First-principles data

[r2SCAN] Sc4Pd3Au2 (C2/m): wavelength (dip in reflectance) = 480 nm, reflectance (dip in reflectance) = 35 %